Relaxed structures from a DFT study of N on Si's site at the Si core of the basal 30° Shockley partial in SiC (P63mc)

They can include metastable forms and reference structures, such as a clean host or a free molecule. Learned potentials proposed many of the starting structures, and made any amorphous part.

The defect in the perfect supercell (C448NSi447, charge -1), relaxed in r2SCAN:
896
Lattice="18.6574 -20.1532 -1.5388 18.6574 20.1532 1.5388 0 0 12.3107" pbc="T T T"
Si 17.781 -17.67 -0.008
C 17.774 -15.762 -0.007
Si 15.997 -15.13 -0.003
Si 21.322 -15.128 -0.007
C 15.994 -13.237 -0.003
C 21.323 -13.235 -0.004
Si 14.217 -12.603 -0.001
Si 19.546 -12.605 -0.004
Si 24.877 -12.598 -0.003
C 14.215 -10.706 -0.002
C 19.545 -10.708 -0.003
C 24.876 -10.703 0
Si 10.659 -10.077 0
Si 15.992 -10.083 -0.002
Si 21.322 -10.082 -0.002
Si 26.654 -10.078 0.002
C 10.658 -8.188 -0.001
C 15.991 -8.193 -0.002
C 21.321 -8.192 0
C 26.653 -8.19 0.004
Si 12.435 -7.559 -0.002
Si 17.767 -7.562 -0.001
Si 23.099 -7.56 0.002
Si 28.431 -7.557 0.007
Si 7.099 -7.55 0
C 7.097 -5.657 -0.003
C 12.435 -5.664 -0.002
C 17.767 -5.666 0
C 23.098 -5.665 0.003
C 28.43 -5.663 0.01
Si 5.315 -5.021 -0.007
Si 10.656 -5.039 -0.003
Si 15.99 -5.042 -0.001
Si 21.322 -5.041 0.002
Si 26.654 -5.04 0.007
Si 31.991 -5.037 0.016
C 10.658 -3.15 -0.005
C 15.991 -3.153 -0.001
C 21.322 -3.152 0.002
C 26.653 -3.151 0.006
C 5.33 -3.139 -0.023
C 31.992 -3.15 0.017
Si 3.547 -2.495 -0.046
Si 8.878 -2.518 -0.008
Si 14.213 -2.521 -0.003
Si 19.545 -2.521 0.001
Si 24.877 -2.52 0.004
Si 30.216 -2.521 0.011
C 3.587 -0.611 -0.044
C 8.886 -0.623 -0.009
C 14.215 -0.626 -0.003
C 19.546 -0.626 0.001
C 24.877 -0.625 0.003
C 30.211 -0.625 0.006
C 35.555 -0.615 0.009
Si 15.992 -0.001 -0.001
Si 21.323 -0.001 0.002
Si 26.655 -0.001 0.004
Si 31.992 -0.006 0.009
C 0.97 -0.838 1.4
C 18.679 -18.356 1.496
Si 20.432 -17.669 1.52
C 20.434 -15.761 1.528
C 15.104 -15.749 1.535
Si 18.66 -15.134 1.528
C 13.327 -13.232 1.538
C 18.658 -13.239 1.533
C 23.988 -13.231 1.535
Si 16.882 -12.607 1.535
Si 22.21 -12.603 1.534
C 11.549 -10.703 1.538
C 16.88 -10.708 1.537
C 22.211 -10.706 1.537
Si 13.326 -10.082 1.537
Si 18.657 -10.084 1.536
Si 23.988 -10.08 1.538
C 7.99 -8.184 1.538
C 13.325 -8.191 1.537
C 18.656 -8.193 1.538
C 23.987 -8.191 1.541
C 29.319 -8.189 1.546
Si 9.766 -7.555 1.537
Si 15.101 -7.561 1.537
Si 20.433 -7.561 1.539
Si 25.765 -7.559 1.543
C 9.765 -5.66 1.535
C 15.101 -5.665 1.537
C 20.433 -5.666 1.54
C 25.764 -5.664 1.545
Si 7.984 -5.033 1.534
Si 13.323 -5.041 1.536
Si 18.656 -5.042 1.539
Si 23.988 -5.041 1.543
Si 29.322 -5.039 1.549
C 13.324 -3.152 1.536
C 18.656 -3.153 1.539
C 23.987 -3.151 1.543
C 29.319 -3.151 1.548
C 7.984 -3.146 1.53
Si 6.198 -2.514 1.52
Si 11.546 -2.52 1.534
Si 16.879 -2.521 1.538
Si 22.211 -2.52 1.541
Si 27.545 -2.52 1.545
C 6.219 -0.62 1.524
C 11.55 -0.625 1.533
C 16.881 -0.626 1.538
C 22.211 -0.625 1.541
C 27.543 -0.625 1.543
C 32.877 -0.628 1.545
Si 2.69 -0.024 1.489
Si 7.994 -0.001 1.529
Si 13.326 -0.001 1.536
Si 18.657 -0.001 1.54
Si 23.989 -0.001 1.542
Si 29.322 -0.003 1.544
C 2.664 1.869 1.517
C 7.998 1.889 1.531
C 13.328 1.887 1.537
C 18.658 1.888 1.54
C 23.988 1.888 1.542
C 29.32 1.887 1.542
C 34.653 1.878 1.537
Si 4.443 2.509 1.525
Si 9.773 2.519 1.534
Si 15.104 2.519 1.539
Si 20.435 2.52 1.541
Si 25.766 2.52 1.542
Si 31.099 2.514 1.541
C 4.442 4.407 1.531
C 9.775 4.414 1.537
C 15.104 4.414 1.541
C 20.434 4.415 1.542
C 25.764 4.415 1.541
C 31.096 4.411 1.538
Si 7.997 5.037 1.535
Si 13.328 5.039 1.54
Si 18.658 5.041 1.542
Si 23.988 5.041 1.542
Si 29.32 5.036 1.54
C 7.997 6.926 1.538
C 13.328 6.927 1.542
C 18.657 6.928 1.544
C 23.987 6.929 1.542
C 29.318 6.926 1.539
Si 11.551 7.559 1.541
Si 16.881 7.562 1.545
Si 22.21 7.564 1.543
Si 27.541 7.559 1.54
C 11.551 9.453 1.543
C 16.881 9.456 1.548
C 22.208 9.458 1.545
C 27.54 9.454 1.54
Si 13.329 10.08 1.547
Si 18.657 10.087 1.55
Si 23.982 10.088 1.544
C 13.329 11.966 1.55
C 23.979 11.979 1.545
Si 20.43 12.611 1.549
C 20.436 14.501 1.538
C 31.096 -5.663 1.553
Si 32.888 -2.524 1.559
Si 34.661 -0.015 1.551
C 18.658 11.972 1.557
Si 15.108 12.604 1.555
C 15.107 14.494 1.559
Si 18.692 15.179 1.61
C 18.824 17.116 1.626
Si 16.958 17.653 1.623
N 19.886 17.864 2.497
Si 17.784 -17.685 3.047
C 5.268 -3.136 3.04
Si 3.451 -2.498 3.043
C 21.174 17.116 2.972
C 17.776 -15.771 3.06
Si 15.999 -15.134 3.07
Si 21.321 -15.129 3.067
C 15.995 -13.239 3.074
C 21.322 -13.236 3.071
Si 14.218 -12.604 3.076
Si 19.545 -12.606 3.072
Si 24.876 -12.599 3.074
C 14.215 -10.707 3.076
C 19.545 -10.708 3.075
C 24.876 -10.703 3.077
Si 10.659 -10.077 3.077
Si 15.992 -10.084 3.075
Si 21.322 -10.083 3.075
Si 26.654 -10.078 3.079
C 10.658 -8.188 3.075
C 15.991 -8.193 3.076
C 21.322 -8.192 3.077
C 26.653 -8.19 3.082
Si 12.434 -7.559 3.075
Si 17.768 -7.562 3.076
Si 23.099 -7.56 3.079
Si 28.431 -7.557 3.085
Si 7.095 -7.547 3.074
C 7.088 -5.652 3.069
C 12.434 -5.664 3.075
C 17.767 -5.666 3.077
C 23.099 -5.665 3.081
C 28.43 -5.663 3.087
Si 5.3 -5.021 3.068
Si 10.654 -5.038 3.073
Si 15.99 -5.042 3.076
Si 21.322 -5.041 3.079
Si 26.655 -5.04 3.084
Si 31.989 -5.038 3.093
C 15.991 -3.153 3.076
C 21.322 -3.152 3.08
C 26.653 -3.151 3.084
C 31.981 -3.152 3.093
C 10.655 -3.15 3.071
Si 8.874 -2.518 3.067
Si 14.213 -2.521 3.075
Si 19.545 -2.521 3.078
Si 24.878 -2.52 3.082
Si 30.211 -2.522 3.088
C 35.529 -0.657 3.081
C 3.543 -0.614 3.058
C 8.884 -0.624 3.068
C 14.216 -0.626 3.075
C 19.546 -0.626 3.078
C 24.877 -0.625 3.081
C 30.207 -0.626 3.084
Si 5.322 -0.005 3.063
Si 10.659 -0.001 3.071
Si 15.992 -0.001 3.077
Si 21.323 -0.001 3.08
Si 26.655 -0.001 3.082
Si 31.99 -0.008 3.084
C 5.33 1.886 3.066
C 10.662 1.888 3.073
C 15.993 1.887 3.078
C 21.323 1.888 3.08
C 26.654 1.888 3.081
C 31.986 1.884 3.079
Si 7.106 2.517 3.069
Si 12.438 2.519 3.076
Si 17.769 2.52 3.079
Si 23.1 2.52 3.08
Si 28.432 2.518 3.08
Si 33.767 2.507 3.075
C 7.108 4.412 3.073
C 12.439 4.413 3.078
C 17.77 4.414 3.081
C 23.099 4.415 3.08
C 28.43 4.413 3.079
Si 5.33 5.032 3.071
Si 10.662 5.038 3.077
Si 15.993 5.039 3.08
Si 21.323 5.041 3.081
Si 26.653 5.039 3.08
Si 31.987 5.031 3.077
C 10.662 6.926 3.079
C 15.992 6.927 3.082
C 21.322 6.929 3.082
C 26.652 6.928 3.079
Si 8.885 7.557 3.077
Si 14.216 7.56 3.082
Si 19.545 7.563 3.083
Si 24.874 7.563 3.08
Si 30.208 7.555 3.078
C 8.885 9.452 3.079
C 14.216 9.453 3.085
C 19.544 9.456 3.087
C 24.873 9.458 3.08
Si 10.662 10.077 3.082
Si 15.994 10.083 3.088
Si 21.318 10.087 3.084
Si 26.649 10.081 3.078
C 15.993 11.968 3.092
C 21.313 11.974 3.085
Si 12.441 12.598 3.089
Si 17.771 12.615 3.097
Si 23.075 12.627 3.078
C 17.774 14.501 3.105
C 23.057 14.54 3.07
Si 16.002 15.122 3.1
Si 21.249 15.18 3.079
C 15.998 17.001 3.107
C 18.661 -18.279 4.603
Si 20.434 -17.645 4.602
C 15.106 -15.747 4.611
C 20.436 -15.747 4.608
Si 18.658 -15.133 4.603
C 13.327 -13.231 4.615
C 18.657 -13.238 4.609
C 23.988 -13.229 4.612
Si 16.881 -12.605 4.612
Si 22.21 -12.602 4.61
C 11.548 -10.702 4.615
C 16.88 -10.708 4.614
C 22.211 -10.705 4.614
Si 13.326 -10.081 4.614
Si 18.657 -10.084 4.614
Si 23.988 -10.08 4.615
C 7.989 -8.184 4.612
C 13.325 -8.191 4.614
C 18.656 -8.193 4.615
C 23.987 -8.191 4.618
C 29.318 -8.189 4.624
Si 9.766 -7.555 4.613
Si 15.101 -7.561 4.614
Si 20.433 -7.561 4.616
Si 25.765 -7.559 4.621
C 9.764 -5.66 4.61
C 15.101 -5.666 4.614
C 20.433 -5.666 4.617
C 25.765 -5.664 4.623
C 31.095 -5.663 4.632
Si 7.982 -5.035 4.607
Si 13.323 -5.041 4.613
Si 18.656 -5.042 4.616
Si 23.988 -5.041 4.62
Si 29.321 -5.039 4.627
C 13.324 -3.152 4.612
C 18.656 -3.152 4.617
C 23.988 -3.151 4.621
C 29.317 -3.15 4.628
C 7.975 -3.147 4.598
Si 6.185 -2.516 4.59
Si 11.545 -2.52 4.609
Si 16.879 -2.521 4.615
Si 22.212 -2.52 4.619
Si 27.544 -2.52 4.624
Si 32.863 -2.527 4.641
C 0.894 -0.656 4.617
C 6.215 -0.623 4.6
C 11.55 -0.625 4.61
C 16.881 -0.626 4.615
C 22.211 -0.625 4.619
C 27.542 -0.625 4.622
C 32.869 -0.63 4.624
Si 2.652 -0.013 4.603
Si 7.991 -0.002 4.605
Si 13.326 -0.002 4.613
Si 18.657 -0.001 4.617
Si 23.989 -0.001 4.62
Si 29.322 -0.003 4.622
Si 34.657 -0.022 4.613
C 2.665 1.879 4.604
C 7.996 1.887 4.608
C 13.328 1.887 4.614
C 18.658 1.887 4.618
C 23.988 1.888 4.62
C 29.32 1.887 4.62
C 34.653 1.872 4.61
Si 4.439 2.512 4.605
Si 9.772 2.518 4.612
Si 15.104 2.519 4.617
Si 20.435 2.52 4.619
Si 25.766 2.519 4.62
Si 31.099 2.514 4.618
C 4.443 4.409 4.609
C 9.774 4.413 4.614
C 15.104 4.413 4.619
C 20.434 4.415 4.62
C 25.765 4.415 4.619
C 31.096 4.411 4.616
Si 7.996 5.036 4.612
Si 13.328 5.038 4.617
Si 18.658 5.04 4.62
Si 23.988 5.04 4.619
Si 29.32 5.036 4.617
C 7.997 6.925 4.615
C 13.327 6.926 4.619
C 18.657 6.927 4.622
C 23.987 6.929 4.619
C 29.318 6.925 4.617
Si 11.551 7.558 4.618
Si 16.88 7.561 4.622
Si 22.209 7.563 4.62
Si 27.541 7.559 4.617
C 11.55 9.452 4.621
C 16.879 9.452 4.626
C 22.208 9.457 4.621
C 27.539 9.454 4.616
Si 13.327 10.078 4.624
Si 18.655 10.084 4.627
Si 23.981 10.088 4.616
C 13.326 11.964 4.627
C 18.651 11.965 4.633
C 23.977 11.979 4.612
Si 15.105 12.599 4.631
Si 20.421 12.616 4.624
C 15.103 14.49 4.636
C 20.413 14.502 4.622
Si 18.683 19.98 4.568
Si 18.635 15.175 4.658
Si 16.907 17.591 4.66
C 18.571 16.959 4.763
Si 17.771 -17.642 6.14
C 17.77 -15.745 6.145
Si 15.994 -15.124 6.15
Si 21.323 -15.121 6.146
C 21.323 -13.231 6.149
Si 19.544 -12.605 6.149
C 7.102 -5.66 6.15
Si 5.321 -5.035 6.147
Si 10.655 -5.039 6.149
C 10.655 -3.15 6.145
C 5.323 -3.147 6.14
Si 3.539 -2.521 6.135
Si 8.873 -2.519 6.14
C 3.555 -0.625 6.138
C 8.884 -0.624 6.143
Si 5.327 -0.003 6.14
Si 10.66 -0.002 6.148
C 5.332 1.887 6.144
Si 7.107 2.517 6.147
Si 33.769 2.508 6.15
Si 5.33 5.034 6.148
Si 19.5 17.592 6.147
C 15.992 -13.232 6.152
Si 14.215 -12.601 6.154
Si 24.877 -12.597 6.152
C 14.214 -10.705 6.154
C 19.545 -10.707 6.152
C 24.876 -10.702 6.154
Si 10.659 -10.077 6.154
Si 15.991 -10.083 6.153
Si 21.322 -10.083 6.153
Si 26.654 -10.078 6.157
C 10.657 -8.188 6.152
C 15.991 -8.193 6.153
C 21.322 -8.192 6.155
C 26.653 -8.189 6.16
Si 7.101 -7.553 6.153
Si 12.434 -7.559 6.152
Si 17.767 -7.562 6.154
Si 23.099 -7.56 6.157
Si 28.432 -7.557 6.163
C 12.434 -5.664 6.151
C 17.767 -5.666 6.155
C 23.099 -5.665 6.159
C 28.431 -5.663 6.167
Si 15.99 -5.042 6.154
Si 21.322 -5.041 6.157
Si 26.655 -5.039 6.163
Si 31.984 -5.038 6.175
C 15.991 -3.153 6.153
C 21.322 -3.152 6.157
C 26.654 -3.151 6.164
C 31.97 -3.151 6.181
Si 14.213 -2.521 6.151
Si 19.545 -2.521 6.156
Si 24.878 -2.52 6.16
Si 30.205 -2.521 6.171
C 14.216 -0.626 6.152
C 19.546 -0.626 6.156
C 24.877 -0.625 6.159
C 30.206 -0.625 6.163
C 35.539 -0.634 6.159
Si 15.992 -0.002 6.154
Si 21.323 -0.001 6.157
Si 26.655 -0.002 6.16
Si 31.988 -0.006 6.161
C 10.662 1.887 6.15
C 15.993 1.887 6.155
C 21.323 1.888 6.158
C 26.654 1.888 6.159
C 31.987 1.885 6.157
Si 12.438 2.519 6.153
Si 17.77 2.52 6.157
Si 23.1 2.52 6.158
Si 28.433 2.517 6.159
C 7.109 4.413 6.151
C 12.439 4.413 6.156
C 17.77 4.414 6.159
C 23.1 4.415 6.158
C 28.43 4.413 6.157
Si 10.662 5.037 6.154
Si 15.993 5.039 6.158
Si 21.323 5.041 6.158
Si 26.654 5.039 6.157
Si 31.987 5.031 6.154
C 10.662 6.926 6.156
C 15.992 6.926 6.16
C 21.322 6.928 6.159
C 26.652 6.928 6.156
Si 8.885 7.557 6.154
Si 14.215 7.558 6.16
Si 19.545 7.561 6.161
Si 24.874 7.563 6.156
Si 30.207 7.555 6.155
C 14.212 9.449 6.163
C 8.884 9.451 6.157
C 19.544 9.453 6.164
C 24.872 9.458 6.155
Si 10.662 10.076 6.16
Si 15.989 10.077 6.165
Si 21.318 10.085 6.16
Si 26.649 10.081 6.154
C 15.984 11.956 6.17
C 21.316 11.97 6.16
Si 12.44 12.597 6.167
Si 17.761 12.595 6.178
Si 23.09 12.606 6.155
C 17.753 14.461 6.192
C 23.089 14.496 6.151
Si 15.992 15.115 6.183
Si 21.305 15.123 6.151
C 15.951 16.996 6.196
C 21.303 17.003 6.151
C 18.661 -18.263 7.678
Si 20.437 -17.636 7.679
C 15.106 -15.744 7.691
C 20.436 -15.74 7.684
Si 18.658 -15.124 7.686
C 13.326 -13.23 7.693
C 18.657 -13.233 7.689
C 23.989 -13.227 7.69
Si 16.88 -12.603 7.691
Si 22.211 -12.6 7.689
C 11.548 -10.702 7.693
C 16.879 -10.706 7.692
C 22.21 -10.704 7.692
Si 13.325 -10.08 7.692
Si 18.656 -10.083 7.691
Si 23.988 -10.08 7.694
C 7.992 -8.187 7.692
C 13.324 -8.191 7.692
C 18.656 -8.193 7.693
C 23.987 -8.19 7.696
C 29.319 -8.189 7.703
Si 9.768 -7.557 7.691
Si 15.101 -7.561 7.692
Si 20.433 -7.561 7.694
Si 25.765 -7.559 7.698
C 9.77 -5.663 7.689
C 15.101 -5.665 7.692
C 20.433 -5.666 7.695
C 25.764 -5.664 7.701
C 31.096 -5.662 7.714
Si 7.991 -5.038 7.687
Si 13.323 -5.041 7.691
Si 18.656 -5.042 7.694
Si 23.988 -5.041 7.698
Si 29.321 -5.039 7.708
C 13.324 -3.152 7.689
C 18.656 -3.153 7.694
C 23.987 -3.151 7.699
C 29.318 -3.15 7.712
C 7.996 -3.149 7.682
Si 6.218 -2.518 7.675
Si 11.545 -2.52 7.686
Si 16.879 -2.521 7.693
Si 22.211 -2.52 7.697
Si 27.544 -2.52 7.705
Si 32.878 -2.523 7.713
C 0.894 -0.626 7.68
C 6.224 -0.623 7.677
C 11.551 -0.625 7.687
C 16.88 -0.626 7.693
C 22.211 -0.625 7.696
C 27.542 -0.625 7.7
C 32.874 -0.627 7.701
Si 2.667 -0.005 7.676
Si 7.997 -0.001 7.682
Si 13.326 -0.002 7.69
Si 18.657 -0.001 7.695
Si 23.989 -0.001 7.698
Si 29.322 -0.003 7.701
Si 34.656 -0.01 7.694
C 2.669 1.887 7.68
C 7.999 1.889 7.685
C 13.328 1.887 7.692
C 18.658 1.887 7.696
C 23.988 1.888 7.697
C 29.32 1.887 7.698
C 34.652 1.882 7.691
Si 4.443 2.517 7.682
Si 9.774 2.519 7.689
Si 15.104 2.519 7.694
Si 20.435 2.52 7.697
Si 25.766 2.519 7.697
Si 31.1 2.515 7.696
C 4.444 4.413 7.687
C 9.775 4.414 7.692
C 15.105 4.413 7.697
C 20.435 4.415 7.697
C 25.765 4.415 7.696
C 31.097 4.411 7.694
Si 7.997 5.037 7.69
Si 13.328 5.038 7.696
Si 18.658 5.04 7.698
Si 23.988 5.041 7.696
Si 29.32 5.036 7.695
C 7.997 6.926 7.692
C 13.327 6.925 7.698
C 18.657 6.927 7.7
C 23.987 6.929 7.696
C 29.318 6.926 7.694
Si 11.55 7.558 7.696
Si 16.88 7.56 7.7
Si 22.209 7.562 7.698
Si 27.541 7.559 7.694
C 11.549 9.451 7.699
C 16.879 9.451 7.704
C 22.208 9.456 7.699
C 27.539 9.454 7.693
Si 13.326 10.077 7.702
Si 18.656 10.079 7.706
Si 23.983 10.082 7.696
C 13.324 11.963 7.706
C 18.655 11.958 7.713
C 23.983 11.968 7.694
Si 15.103 12.597 7.71
Si 20.428 12.601 7.7
C 15.096 14.486 7.721
C 20.428 14.491 7.698
Si 18.645 15.116 7.711
C 18.654 16.997 7.743
Si 16.88 17.618 7.711
Si 18.661 20.133 7.676
Si 17.775 -17.647 9.224
C 17.772 -15.749 9.227
Si 15.995 -15.125 9.23
Si 21.324 -15.12 9.224
C 15.993 -13.233 9.23
C 21.323 -13.23 9.228
Si 14.216 -12.601 9.232
Si 19.545 -12.603 9.229
Si 24.877 -12.598 9.23
C 14.214 -10.705 9.231
C 19.545 -10.706 9.23
C 24.876 -10.702 9.233
Si 10.659 -10.078 9.232
Si 15.991 -10.082 9.231
Si 21.322 -10.082 9.231
Si 26.654 -10.078 9.235
C 10.658 -8.189 9.231
C 15.99 -8.192 9.231
C 21.322 -8.192 9.233
C 26.653 -8.189 9.238
Si 7.103 -7.554 9.231
Si 12.435 -7.559 9.231
Si 17.767 -7.562 9.232
Si 23.099 -7.56 9.235
Si 28.431 -7.557 9.241
C 7.106 -5.661 9.228
C 12.435 -5.665 9.23
C 17.767 -5.666 9.232
C 23.098 -5.665 9.236
C 28.429 -5.663 9.245
Si 5.328 -5.034 9.225
Si 10.657 -5.04 9.229
Si 15.989 -5.042 9.231
Si 21.322 -5.041 9.235
Si 26.654 -5.04 9.241
C 10.661 -3.151 9.226
C 15.99 -3.153 9.231
C 21.322 -3.152 9.235
C 26.652 -3.151 9.242
C 5.34 -3.147 9.214
Si 3.563 -2.518 9.207
Si 8.883 -2.519 9.222
Si 14.212 -2.521 9.229
Si 19.545 -2.521 9.233
Si 24.877 -2.52 9.238
Si 30.218 -2.521 9.25
C 3.566 -0.621 9.209
C 8.889 -0.624 9.22
C 14.215 -0.626 9.23
C 19.546 -0.626 9.234
C 24.877 -0.625 9.237
C 30.211 -0.626 9.241
C 35.545 -0.623 9.236
Si 0.008 0 9.209
Si 5.337 0 9.215
Si 10.663 -0.001 9.225
Si 15.992 -0.002 9.232
Si 21.323 -0.001 9.235
Si 26.655 -0.001 9.238
Si 31.992 -0.006 9.241
C 5.336 1.89 9.22
C 10.664 1.888 9.228
C 15.993 1.887 9.233
C 21.323 1.888 9.236
C 26.654 1.888 9.237
C 31.987 1.885 9.236
Si 7.11 2.519 9.224
Si 12.44 2.519 9.231
Si 17.769 2.52 9.235
Si 23.1 2.521 9.236
Si 28.433 2.518 9.236
Si 33.767 2.511 9.231
C 7.11 4.415 9.228
C 12.44 4.414 9.234
C 17.77 4.414 9.236
C 23.1 4.415 9.236
C 28.43 4.414 9.234
Si 5.332 5.037 9.226
Si 10.663 5.038 9.232
Si 15.993 5.039 9.236
Si 21.323 5.041 9.236
Si 26.654 5.039 9.235
Si 31.986 5.033 9.232
C 10.662 6.926 9.234
C 15.992 6.927 9.239
C 21.322 6.928 9.237
C 26.652 6.928 9.234
Si 8.885 7.558 9.232
Si 14.216 7.559 9.237
Si 19.545 7.562 9.24
Si 24.875 7.561 9.235
Si 30.207 7.555 9.233
C 8.885 9.452 9.235
C 14.215 9.452 9.24
C 19.544 9.454 9.245
C 24.874 9.455 9.235
Si 10.662 10.077 9.238
Si 15.992 10.08 9.243
Si 21.32 10.082 9.239
Si 26.65 10.079 9.233
C 15.991 11.965 9.249
C 21.32 11.967 9.239
Si 12.44 12.598 9.246
Si 23.095 12.601 9.233
C 23.097 14.493 9.229
Si 21.317 15.119 9.229
C 21.326 17.005 9.221
Si 19.545 17.63 9.243
Si 31.993 -5.037 9.254
C 32 -3.149 9.261
Si 17.768 12.601 9.25
C 17.767 14.489 9.262
Si 15.994 15.116 9.256
C 15.992 17.003 9.264
C 0.907 -0.612 10.726
Si 2.678 0.006 10.744
C 18.672 -18.286 10.762
Si 20.44 -17.643 10.756
C 15.105 -15.746 10.769
C 20.437 -15.746 10.762
Si 18.659 -15.129 10.767
C 13.327 -13.231 10.771
C 18.657 -13.236 10.768
C 23.989 -13.229 10.769
Si 16.881 -12.604 10.769
Si 22.211 -12.601 10.768
C 11.548 -10.702 10.771
C 16.88 -10.707 10.77
C 22.211 -10.705 10.77
Si 13.325 -10.081 10.771
Si 18.657 -10.083 10.77
Si 23.988 -10.08 10.772
C 7.991 -8.185 10.772
C 13.325 -8.191 10.77
C 18.656 -8.193 10.771
C 23.987 -8.191 10.774
C 29.319 -8.188 10.78
Si 9.768 -7.557 10.771
Si 15.101 -7.561 10.77
Si 20.433 -7.561 10.772
Si 25.765 -7.559 10.776
C 9.769 -5.662 10.769
C 15.101 -5.666 10.77
C 20.433 -5.665 10.773
C 25.763 -5.664 10.778
C 31.097 -5.662 10.788
Si 7.989 -5.037 10.768
Si 13.323 -5.041 10.769
Si 18.656 -5.042 10.772
Si 23.988 -5.041 10.776
Si 29.322 -5.039 10.783
C 13.325 -3.152 10.769
C 18.656 -3.153 10.772
C 23.987 -3.151 10.776
C 29.321 -3.151 10.784
C 7.998 -3.149 10.761
Si 6.222 -2.516 10.755
Si 11.546 -2.52 10.767
Si 16.879 -2.521 10.771
Si 22.211 -2.52 10.774
Si 27.545 -2.52 10.78
Si 32.905 -2.519 10.803
C 6.233 -0.62 10.751
C 11.55 -0.625 10.766
C 16.88 -0.626 10.771
C 22.211 -0.625 10.774
C 27.543 -0.625 10.777
C 32.882 -0.625 10.781
Si 8.002 0.001 10.758
Si 13.326 -0.002 10.769
Si 18.657 -0.001 10.773
Si 23.989 -0.001 10.775
Si 29.323 -0.003 10.778
Si 34.662 -0.008 10.779
C 2.674 1.894 10.753
C 8.001 1.89 10.763
C 13.328 1.887 10.77
C 18.658 1.888 10.774
C 23.988 1.888 10.775
C 29.32 1.887 10.775
C 34.655 1.883 10.771
Si 4.447 2.521 10.758
Si 9.775 2.52 10.767
Si 15.104 2.519 10.772
Si 20.435 2.52 10.774
Si 25.766 2.52 10.775
Si 31.1 2.515 10.774
C 4.446 4.415 10.764
C 9.775 4.415 10.77
C 15.105 4.414 10.774
C 20.434 4.415 10.775
C 25.765 4.415 10.774
C 31.096 4.411 10.772
Si 7.998 5.038 10.768
Si 13.328 5.039 10.774
Si 18.658 5.04 10.776
Si 23.988 5.041 10.775
Si 29.32 5.036 10.773
C 7.997 6.927 10.77
C 13.328 6.927 10.776
C 18.657 6.928 10.778
C 23.987 6.929 10.775
C 29.318 6.926 10.772
Si 11.551 7.559 10.774
Si 16.881 7.562 10.778
Si 22.21 7.562 10.776
Si 27.541 7.559 10.773
C 11.551 9.453 10.777
C 16.881 9.455 10.782
C 22.209 9.456 10.778
C 27.539 9.454 10.773
Si 13.329 10.08 10.78
Si 18.656 10.086 10.785
Si 23.985 10.082 10.775
C 13.33 11.967 10.784
C 18.655 11.976 10.792
C 23.985 11.968 10.773
Si 15.11 12.604 10.79
Si 20.432 12.605 10.778
C 15.112 14.497 10.801
C 20.436 14.495 10.774
Si 18.662 15.13 10.793
C 18.671 17.011 10.79
Si 16.9 17.634 10.796
Si 0.027 -0.026 12.268
Si 5.346 0.005 12.286
Si 10.661 -0.001 12.305
C 5.339 1.893 12.296
C 10.663 1.888 12.306
C 15.993 1.887 12.311
C 21.323 1.888 12.313
C 26.654 1.888 12.314
C 31.987 1.885 12.313
Si 7.112 2.521 12.302
Si 12.439 2.519 12.309
Si 17.769 2.52 12.312
Si 23.1 2.521 12.314
Si 28.432 2.518 12.314
Si 33.767 2.509 12.311
C 7.111 4.416 12.306
C 12.44 4.414 12.311
C 17.77 4.414 12.314
C 23.099 4.416 12.313
C 28.43 4.414 12.312
Si 5.331 5.034 12.305
Si 10.663 5.038 12.31
Si 15.993 5.04 12.314
Si 21.323 5.041 12.314
Si 26.654 5.039 12.313
Si 31.986 5.032 12.31
C 10.662 6.927 12.312
C 15.993 6.928 12.316
C 21.322 6.929 12.315
C 26.652 6.928 12.312
Si 8.885 7.558 12.31
Si 14.217 7.562 12.315
Si 19.545 7.563 12.317
Si 24.875 7.563 12.314
Si 30.207 7.555 12.311
C 8.885 9.452 12.312
C 14.219 9.457 12.318
C 19.545 9.457 12.321
C 24.873 9.458 12.315
Si 10.663 10.077 12.315
Si 15.997 10.087 12.321
Si 21.32 10.085 12.318
Si 26.65 10.08 12.312
C 16 11.977 12.327
C 21.32 11.972 12.318
Si 12.441 12.598 12.323
Si 17.779 12.625 12.339
Si 23.095 12.605 12.311
C 23.099 14.496 12.304
Si 16.01 15.13 12.343
Si 21.324 15.126 12.305
C 21.345 17.007 12.273
Si 19.584 17.657 12.305
C 17.792 14.537 12.357
C 16.048 17.015 12.364
